First-principles data

## gaseous PI, name: phosphorus monoiodide
ωB97M-V without VV10//ωB97X-D3(BJ) results
remark: not checked against measurements
mean static electronic polarizability: 9.26 Å³

## HfSiO4 (I41/amd), Y on Hf's site, with the pure elements as reservoirs
HSE06 results
remark: a lower state may be missing; a hybrid suits this metal reservoir poorly; not checked against measurements
formation energy with Fermi level in mid gap: 0.26 eV
most stable charge with Fermi level in mid gap: -1 e
formation energy with Fermi level at valence band top (charge +1): 3.12 eV
formation energy with Fermi level at valence band top (charge -1): 3.87 eV

## wurtzite ZnO with 2.08% of the anions replaced by Se, stress-free, Zn48O47Se cell, single domain
r²SCAN results
remark: not checked against measurements
piezoelectric constant e33: 1.25 C/m²
piezoelectric constant e31: -0.62 C/m²
piezoelectric constant e15: -0.49 C/m²
piezoelectric constant e31,f of a clamped film: -1.25 C/m²

## loss of one Cl atom from adsorbed MoOCl₄ to the Mo(110) surface, leaving MoOCl₃* and Cl*, at a NH precoverage of 5.3 per nm², 1.12 nm² cell
optB88-vdW//rev-vdW-DF2 results
remark: the same calculation in rev-vdW-DF2 missed its lab check on clean surfaces' barriers; the layer rearranges into a higher form than its reference, and a lower one may exist; a pose with a barely broken bond is lower; an adsorbed state may be short-lived; it may split as it lands; no saddle, as the path falls straight to the products
energy of the proposed path's top above the adsorbed reactant: 0.03 eV

## isolated neutral Sb–Ba diatomic system, lowest electronic state found, relative to the separate atoms
scalar-relativistic PBE0 results
remark: not checked against measurements
interaction energy (1.4 Å apart): 73.75 eV
interaction energy (1.5 Å apart): 51.92 eV
interaction energy (1.6 Å apart): 36.24 eV
interaction energy (1.8 Å apart): 17.19 eV
interaction energy (2 Å apart): 7.600 eV
interaction energy (2.2 Å apart): 2.540 eV

## absorbed moisture (a single H2O, molecular or as two -OH groups) in amorphous indium-gallium-zinc oxide with a metal atom ratio of 2:3:1, charge 0, as two hydroxyls, with O bonded to Ga at 1.92 Å, In at 2.26 Å, and O bonded to Ga at 1.85 Å, In at 2.28 Å
r²SCAN results
remark: a learned potential made the glass
highest harmonic wavenumber of the defect's atoms, with the host held: 3322 cm-1
mean Bader charge of that O: -1.31 e

## Mn on the Ni site at the Σ3 (112)[11̄0] symmetric tilt grain boundary of CsCl-type NiAl, 2.49 solute atoms per nm²
r²SCAN + Landauer transport results
remark: this method missed its lab check on pure metals' clean boundaries; what a magnetic solute adds depends strongly on the functional; may not be converged
specific resistance of one spin channel alone (spin up): 0.580 fΩ m²
specific resistance of one spin channel alone (spin down): 1.40 fΩ m²

## α-cristobalite SiO₂(101) with a single-silanol density of 4.9 nm⁻², band of the bend of NH bonded to Hf and N (mixed with the Hf-N stretch of NH bonded to Hf and N; the lower in wavenumber of 2 such; one mode per cell) at the reacting site after the step O-HfCl3* + N2H4 → O-HfCl2(NHNH2)* + HCl (earlier: HfCl4 binds at O-H and loses Cl as HCl), 1.6 nm² cell
r²SCAN+rVV10 results
remark: the product may have lower forms; less sure, as it couples to atoms that were held
share of the named motion in the band: 51 %

## perovskite SrTiO₃ with 2 substitutional Sc_Ti and 1 V_O in 8 formula units, lowest arrangement found, stress-free, space group P1, pseudocubic axes a ≤ b ≤ c
PBEsol results
remark: not checked against measurements; the cell is polar, so this may be a frozen ferroelectric's response; omits the quantum motion that keeps real SrTiO3 non-polar; includes local shifts around the defects
ionic polarization from formal charges: 7.9 μC/cm²

## CO2 adsorbed on hydroxylated monoclinic HfO2(-111), with 2.3 terminal OH and 2.3 bridging OH per nm², coverage 0.76 per nm², intact
r²SCAN+rVV10 results
remark: at best metastable, as a reacted form is lower in r2SCAN+rVV10
deformation energy of the surface: 1.11 eV
deformation energy of the adsorbate: 2.12 eV
interaction energy of the deformed adsorbate and surface: -4.30 eV
nonlocal dispersion term of the adsorption energy: -0.28 eV
zero-point energy change on adsorption: 0.07 eV
highest harmonic wavenumber of the adsorbate: 1691 cm-1

## Ru(EtCp)2 adsorbed on amorphous Si3N4 with 4.3 NH2 and 4.3 NH per nm², coverage 0.86 per nm², intact
rev-vdW-DF2//r²SCAN+rVV10 results
remark: not checked against measurements; one small patch, and a learned potential made the glass; the surface is metastable, as it has a lower form
adsorption energy (negative if bound): -0.81 eV

## the aqueous conversion of [Sb(HPO4)(OH)2(H2O)]⁻ (seesaw, singlet, ligand bound by 1 phosphoryl O, protonated at phosphoryl O) to [Sb(H2PO4)(OH)3]⁻ (seesaw, singlet, ligand bound by 1 phosphoryl O, protonated at phosphoryl O ×2), balanced by liquid water; ligand, in any protonation state: phosphate
r²SCAN-D4/SMD//B3LYP-D4 with no outer waters results
remark: not checked against measurements
standard Gibbs energy change at 25 °C: -4.0 kJ/mol

## Al₂O₃ (amorphous, 7.2 surface OH per nm²), N atom (bonded to H, C and N; donating an H bond to O) of intact adsorbed 1,2,4-triazole, coverage 0.90 per nm²
r²SCAN ΔSCF on r²SCAN+rVV10 geometries results
remark: one small patch, and a learned potential made the glass; the surface is metastable, as it has a lower form
core-level N 1s binding energy (from the vacuum level of the adsorbate-free surface, calibrated to one measured line): 407.00 eV

## magnesium- and tantalum-codoped wurtzite AlN, with 25% and 12.5% of cation sites occupied, respectively, (0001) film at +3% biaxial strain, one quasi-random Al30Mg12Ta6N48 cell
r²SCAN results
remark: not checked against measurements
lattice constant a: 3.318 Å
lattice constant c: 4.891 Å

## gaseous C2F6, name: hexafluoroethane
ωB97M-V//ωB97X-D3(BJ) results
change in the cation's energy on relaxing from the neutral's geometry: -1.71 eV

## clean molybdenum (110) versus OH-terminated amorphous SiO₂ (4.1 OH/nm²), initial uptake of MoCl5 after the inhibitor acetylacetone (enol) (100 Pa; a layer with a one-molecule gap in each cell wherever it stays), precursor at 10 Pa
transition-state theory on optB88-vdW//r²SCAN+rVV10 (no better than guessing on published processes) results
remark: r2SCAN+rVV10 missed its lab check on sticking probabilities; first steps on ideal surfaces, not a film's selectivity; one patch of a glass that a learned potential made; the slab has a lower form; this approach missed its lab check on selectivity; uptake on Mo(110) may be too high; uptake on SiO2 may be too low
log10 of the uptake rate on Mo(110) over that on SiO2 (250 °C): 0.0
log10 of the uptake rate on Mo(110) over that on SiO2 (400 °C): 0.4
log10 of the uptake rate on Mo(110) over that on SiO2 (550 °C): 1.0